[r2SCAN+rVV10] CaAl2O4 [P21/m]: elongation of the equilibrium crystal shape = 1.21, flatness of the equilibrium crystal habit = 1.033, dominant facet family's share of the equilibrium crystal shape (ECS) area = 25 %, weighted surface energy γ̄ (Wulff shape) = 1.46 J/m², formation energy at a particle size of 5 nm = -3.271 eV per atom, equilibrium crystal shape (ECS) sphericity Ψ = 0.88
[r2SCAN+rVV10] barium thulium selenide (BaTm₂Se₄) [Pnma, No. 62]: elongation of the equilibrium crystal shape = 1.01, flatness of the equilibrium crystal habit = 1.041, dominant facet family's share of the equilibrium crystal shape (ECS) area = 33 %, weighted surface energy γ̄ (Wulff shape) = 0.80 J/m², formation energy at a particle size of 5 nm = -2.137 eV per atom, equilibrium crystal shape (ECS) sphericity Ψ = 0.94
[r2SCAN+D4] yttrium nitride (Y₄N₃) [R3̄m, No. 166]: elongation of the equilibrium crystal shape = 1, flatness of the equilibrium crystal habit = 1.12, weighted surface energy γ̄ (Wulff shape) = 1.26 J/m², formation energy at a particle size of 5 nm = -1.527 eV per atom
[DFT (r2SCAN)] zirconium gallium germanide (Zr₄Ga₃Ge) [Pmm2, No. 25]: elongation of the equilibrium crystal shape = 1.06, flatness of the equilibrium crystal habit = 1.01, weighted surface energy γ̄ (Wulff shape) = 1.72 J/m², formation energy at a particle size of 5 nm = -0.522 eV per atom, equilibrium crystal shape (ECS) sphericity Ψ = 0.91
[r2SCAN+rVV10] indium zirconium sulfide (InZr₂S₄) [P2/m, No. 10]: elongation of the equilibrium crystal shape = 1, flatness of the equilibrium crystal habit = 3.274, dominant facet family's share of the equilibrium crystal shape (ECS) area = 59 %, weighted surface energy γ̄ (Wulff shape) = 0.33 J/m², formation energy at a particle size of 5 nm = -1.423 eV per atom, equilibrium crystal shape (ECS) sphericity Ψ = 0.71
[r2SCAN+rVV10] magnesium zirconium oxide (MgZr₆O₁₂) [R3̄, No. 148]: elongation of the equilibrium crystal shape = 1.03, flatness of the equilibrium crystal habit = 1, weighted surface energy γ̄ (Wulff shape) = 1.34 J/m², formation energy at a particle size of 5 nm = -3.438 eV per atom, equilibrium crystal shape (ECS) sphericity Ψ = 0.91
[DFT (r2SCAN)] CrIrO4 [Cmmm]: elongation of the equilibrium crystal shape = 1.11, flatness of the equilibrium crystal habit = 1.38, dominant facet family's share of the equilibrium crystal shape (ECS) area = 44 %, weighted surface energy γ̄ (Wulff shape) = 1.639 J/m², formation energy at a particle size of 5 nm = -1.439 eV per atom, equilibrium crystal shape (ECS) sphericity Ψ = 0.90
[DFT (r2SCAN)] barium iridium oxide (BaIr₂O₆) [R3, No. 146] (remark: with most of the surface rearranged): elongation of the equilibrium crystal shape = 1.14, flatness of the equilibrium crystal habit = 1, dominant facet family's share of the equilibrium crystal shape (ECS) area = 36 %, weighted surface energy γ̄ (Wulff shape) = 0.914 J/m², formation energy at a particle size of 5 nm = -1.274 eV per atom, equilibrium crystal shape (ECS) sphericity Ψ = 0.95
[DFT (r2SCAN)] NbW₃Mo₂ intermetallic [Imma, No. 74]: elongation of the equilibrium crystal shape = 1, flatness of the equilibrium crystal habit = 1.02, dominant facet family's share of the equilibrium crystal shape (ECS) area = 39 %, weighted surface energy γ̄ (Wulff shape) = 3.29 J/m², formation energy at a particle size of 5 nm = 0.356 eV per atom, equilibrium crystal shape (ECS) sphericity Ψ = 0.95
[r2SCAN+rVV10] scandium indium oxide (Sc₃InO₆) [R3̄, No. 148]: elongation of the equilibrium crystal shape = 1.03, flatness of the equilibrium crystal habit = 1, dominant facet family's share of the equilibrium crystal shape (ECS) area = 30 %, weighted surface energy γ̄ (Wulff shape) = 1.58 J/m², formation energy at a particle size of 5 nm = -3.199 eV per atom, equilibrium crystal shape (ECS) sphericity Ψ = 0.931
[DFT (r2SCAN)] molybdenum carbide (Mo₃C₂) [R3̄c, No. 167]: elongation of the equilibrium crystal shape = 1.12, flatness of the equilibrium crystal habit = 1, dominant facet family's share of the equilibrium crystal shape (ECS) area = 43 %, weighted surface energy γ̄ (Wulff shape) = 2.488 J/m², formation energy at a particle size of 5 nm = 0.162 eV per atom, equilibrium crystal shape (ECS) sphericity Ψ = 0.95
[DFT (r2SCAN)] Ti₆BN₃ [P2₁/m, No. 11]: elongation of the equilibrium crystal shape = 1.02, flatness of the equilibrium crystal habit = 1.113, dominant facet family's share of the equilibrium crystal shape (ECS) area = 20 %, weighted surface energy γ̄ (Wulff shape) = 2.28 J/m², formation energy at a particle size of 5 nm = -1.153 eV per atom, equilibrium crystal shape (ECS) sphericity Ψ = 0.93
[r2SCAN+rVV10] double perovskite WCaSr₂O₆ [P2₁/c, No. 14]: elongation of the equilibrium crystal shape = 1.02, flatness of the equilibrium crystal habit = 1.01, dominant facet family's share of the equilibrium crystal shape (ECS) area = 19 %, weighted surface energy γ̄ (Wulff shape) = 1.34 J/m², formation energy at a particle size of 5 nm = -2.970 eV per atom, equilibrium crystal shape (ECS) sphericity Ψ = 0.96
[r2SCAN+rVV10] lanthanum oxide (La₂O) [P4/mmm, No. 123]: elongation of the equilibrium crystal shape = 1.05, flatness of the equilibrium crystal habit = 1, dominant facet family's share of the equilibrium crystal shape (ECS) area = 30 %, weighted surface energy γ̄ (Wulff shape) = 0.97 J/m², formation energy at a particle size of 5 nm = -1.883 eV per atom, equilibrium crystal shape (ECS) sphericity Ψ = 0.95
[r2SCAN+U] VSiO3 [C2/c]: elongation of the equilibrium crystal shape = 1.377, flatness of the equilibrium crystal habit = 1.09, dominant facet family's share of the equilibrium crystal shape (ECS) area = 35 %, weighted surface energy γ̄ (Wulff shape) = 1.39 J/m², formation energy at a particle size of 5 nm = -2.620 eV per atom
[DFT (r2SCAN)] titanium vanadium silicide (Ti₃V₂Si₃) [P6₃/mcm, No. 193]: elongation of the equilibrium crystal shape = 1, flatness of the equilibrium crystal habit = 1.07, dominant facet family's share of the equilibrium crystal shape (ECS) area = 28 %, weighted surface energy γ̄ (Wulff shape) = 2.51 J/m², formation energy at a particle size of 5 nm = -0.525 eV per atom, equilibrium crystal shape (ECS) sphericity Ψ = 0.98
[r2SCAN+rVV10] parkerite-type Bi₂Rh₃S₂: elongation of the equilibrium crystal shape = 1.16, flatness of the equilibrium crystal habit = 2.19, dominant facet family's share of the equilibrium crystal shape (ECS) area = 47 %, weighted surface energy γ̄ (Wulff shape) = 0.679 J/m², formation energy at a particle size of 5 nm = -0.306 eV per atom, equilibrium crystal shape (ECS) sphericity Ψ = 0.81
[r2SCAN+rVV10] barium strontium titanium oxide (Ba₂SrTi₂O₇) [I4/mmm, No. 139]: elongation of the equilibrium crystal shape = 1, flatness of the equilibrium crystal habit = 1.859, dominant facet family's share of the equilibrium crystal shape (ECS) area = 48 %, weighted surface energy γ̄ (Wulff shape) = 0.88 J/m², formation energy at a particle size of 5 nm = -3.315 eV per atom, equilibrium crystal shape (ECS) sphericity Ψ = 0.84
[r2SCAN+rVV10] mullite-type Fe₄Bi₂O₉: elongation of the equilibrium crystal shape = 1.19, flatness of the equilibrium crystal habit = 1.02, dominant facet family's share of the equilibrium crystal shape (ECS) area = 32 %, weighted surface energy γ̄ (Wulff shape) = 1.12 J/m², formation energy at a particle size of 5 nm = -1.472 eV per atom, equilibrium crystal shape (ECS) sphericity Ψ = 0.945
[r2SCAN+rVV10] YZn₃Ga intermetallic [I4mm, No. 107]: elongation of the equilibrium crystal shape = 1, flatness of the equilibrium crystal habit = 1.05, dominant facet family's share of the equilibrium crystal shape (ECS) area = 40 %, weighted surface energy γ̄ (Wulff shape) = 1.48 J/m², formation energy at a particle size of 5 nm = -0.263 eV per atom, equilibrium crystal shape (ECS) sphericity Ψ = 0.96
[r2SCAN+rVV10] Hf₆ON [R3̄, No. 148]: elongation of the equilibrium crystal shape = 1.01, flatness of the equilibrium crystal habit = 1, weighted surface energy γ̄ (Wulff shape) = 2.331 J/m², formation energy at a particle size of 5 nm = -0.982 eV per atom, equilibrium crystal shape (ECS) sphericity Ψ = 0.95
[r2SCAN+rVV10] NdPtGa3 [I-4m2]: elongation of the equilibrium crystal shape = 1, flatness of the equilibrium crystal habit = 1.09, dominant facet family's share of the equilibrium crystal shape (ECS) area = 50 %, weighted surface energy γ̄ (Wulff shape) = 1.33 J/m², formation energy at a particle size of 5 nm = -0.625 eV per atom, equilibrium crystal shape (ECS) sphericity Ψ = 0.95
[DFT (r2SCAN)] LaNbSi [P4/nmm]: elongation of the equilibrium crystal shape = 1, flatness of the equilibrium crystal habit = 2.8, dominant facet family's share of the equilibrium crystal shape (ECS) area = 55.2 %, weighted surface energy γ̄ (Wulff shape) = 0.92 J/m², formation energy at a particle size of 5 nm = -0.402 eV per atom, equilibrium crystal shape (ECS) sphericity Ψ = 0.78
[r2SCAN+D4] PrIrI [P-3m1]: elongation of the equilibrium crystal shape = 1, flatness of the equilibrium crystal habit = 10.26, dominant facet family's share of the equilibrium crystal shape (ECS) area = 84 %, weighted surface energy γ̄ (Wulff shape) = 0.22 J/m², equilibrium crystal shape (ECS) sphericity Ψ = 0.44